First-principles data

Within r²SCAN+rVV10//rev-vdW-DF2, the decomposition of surface-bound MoOCl4 to surface-bound MoOCl3 and Cl on Mo(110) already carrying 5.3 Cl adatoms per nm² (surface cell area 1.12 nm²) (remark: this method puts whole depositions too far uphill; the layer rearranges into a higher form than its reference, and a lower one may exist; it may split as it lands) is found to have a ΔE of reaction with adsorbates at infinite separation of -0.52 eV.